Calculated properties

DFT-HSE06 gives Sc5CuSe8 in F-43m a hole mass (harmonic mean over directions) of 0.652 m_e. vdW-DF3-opt1 predicts that BaTa2Se3S3 in Cm (remark: doubtful: it includes the strain energy of another functional's geometry) has an energy of mixing from BaTa2S6 and BaTa2Se6 in the C2/m structure of -15.66 meV/atom. HISS predicts that the (010) surface of CaNi2P4 in Fddd (11.5 Å film) has a computed band gap of 0.0 eV. DFT-HSE06 predicts that a sheet of SnGeSe2 in P21/c (1 layer) has a computed smallest direct gap of 1.948 eV. DFT-HSE06 predicts that neutral antisite Nb on the W sublattice (Nb(W)) in ZrNbW4 in F-43m (periodic cell with 24 atoms) has a density of states within about 0.4 eV of the Fermi level of 0.353 states/eV per atom. DFT-r2SCAN predicts that V5Pd in C2/m has a density of states within about 0.2 eV of the Fermi level of 0.850 states/eV per atom. DFT-PBEsol gives RbMgBi in P4/nmm a bulk modulus of 20 GPa. optB88-vdW predicts that the (010) YAlN2 surface in Pna21 (slab thickness = 14.0 Å) (remark: doubtful: it includes the strain energy of another functional's geometry) has a surface energy of 1.7 J/m2. DFT (LDA) gives a neutral Se vacancy (next to 1 Ta and 2 W) in a sheet of TaWS2Se2 (36-atom cell) (remark: doubtful) a work function of 5.8 eV. r2SCAN+SOC predicts that an Ag atom occupying a Li lattice site (Ag(Li)) in LiIrSn4 in Fmmm (1 in every 4 substituted) has a density of states within about 0.4 eV of the Fermi level of 0.220 states/eV per atom. DFT-HSE06 predicts that the (001) TiVO4 surface in C2/m (slab thickness = 18.5 Å) has an electron affinity of 5.4 eV. DFT-r2SCAN predicts that the (010) Cs2AgCl7 surface in I4/mmm (slab thickness = 11.3 Å) has an electron affinity of 6.2 eV. HISS predicts that the (100) Ba2ZnAsSb surface in P21/m (slab thickness = 14.9 Å) has a computed smallest direct gap of 1.220 eV. DFT-r2SCAN predicts that the (001) CrPd3Au surface in C2/c (slab thickness = 9.0 Å) (remark: not the ground state) has a magnetic moment of 0.8 μB/atom. LAK predicts that a Cd atom occupying a Ge lattice site (Cd(Ge)) in α-quartz GeO2 (1 in every 9 substituted) (remark: doubtful: it includes the strain energy of another functional's geometry) has a substitution energy of 6.3 eV. DFT-HSE06 predicts that a neutral Mg vacancy in CaMgP in I4/mmm (30-atom cell, from the pure elements) (remark: doubtful: it includes the strain energy of another functional's geometry) has a formation energy of 1.0 eV. PBEsol+D3(BJ) predicts that the (11-20) ordered MgSe0.5Te0.5 surface in P3m1 (slab thickness = 13.2 Å) has a computed band gap of 2.3 eV. DFT-r2SCAN predicts that CrN in I4/m has a density of states within about 0.2 eV of the Fermi level of 0.781 states/eV per atom. DFT (LDA) gives neutral O in an interstitial position (O(i)) in Sn4GeSi9 in Cm (42-atom simulation cell, with respect to the elemental phases) (remark: doubtful: it includes the strain energy of another functional's geometry) a formation energy of -3.1 eV. DFT-HSE06 predicts that an Y atom occupying a Sr lattice site (Y(Sr)) in SrSc2Te4 in P21/m (1 in every 4 substituted) has a computed widest gap near the Fermi level of 0.573 eV and a computed gap between filled and empty levels of 0.000 eV. r2SCAN+D3(BJ)-ATM predicts that a Mg atom occupying a Hf lattice site (Mg(Hf)) (15-fold site) in Hf3AlN in Cmcm (1 in every 18 substituted) has a density of states within about 0.4 eV of the Fermi level of 0.466 states/eV per atom. DFT-r2SCAN gives CsNa2I3 in C2/m a computed band gap of 4.1 eV. DFT-r2SCAN predicts that the (100) BaMg2O3 surface in Immm (slab thickness = 7.1 Å) has an ionization potential of 4.6 eV. DFT-PBEsol predicts that Bi substituting for As (6-fold site) in La2PtAs2 in P63/mmc (1 in 12) has a density of states within about 0.4 eV of the Fermi level of 0.238 states/eV per atom. HISS gives the (100) Fr2HgF2Cl2 surface in I4/mmm (slab thickness = 7.4 Å) an ionization potential of 6.7 eV. DFT-PBEsol gives the (11-20) surface of NiPtO3 in R-3 (5.1 Å film) (remark: not the ground state) a largest spin moment on one atom of 0.458 μB. sX-LDA predicts that the (100) RbNaS surface in P4/nmm (slab thickness = 9.3 Å) has a computed band gap of 2.3 eV. DFT-PBEsol gives TaW2Mo2 in R-3m an elastic constant C33 of 436.0 GPa, an elastic constant C44 of 138.2 GPa, a Poisson's ratio (Hill average) of 0.305, a longitudinal speed of sound in a polycrystal of 5.394 km/s, a transverse speed of sound in a polycrystal of 2.856 km/s and an elastic Debye temperature of 378.1 K. SevenNet-0 (machine-learned potential) predicts that Sb substituting for Se in Mg3ZnSe4 in P-43m (1 in 16) has a substitution energy of 2.1 eV. DFT-HSE06 predicts that Cs2PdTe2 in Pbam has a volume of 39 Å³/atom. DFT-r2SCAN predicts that PdNi2InSb in P3m1 has a lattice constant a of 4.200 Å and a lattice constant c of 5.354 Å. DFT-HSE06 predicts that the (11-20) Y2SnC surface in R-3m (slab thickness = 7.2 Å) (remark: doubtful) has a density of states within about 0.2 eV of the Fermi level of 0.261 states/eV per atom.